Formula	Symmetry	Theory	Result
titanium aluminum nitride (Ti₃AlN)	Pm-3m, no. 221	DFT-r2SCAN	mean atomic volume 13.9 A^3/atom
cesium thallium oxide (CsTlO₂)	R-3m, no. 166	DFT-r2SCAN	density 8.37 g/cm3; energy above the lowest-energy combination of other phases 26 meV per atom; E_coh per atom 3.16 eV atom⁻¹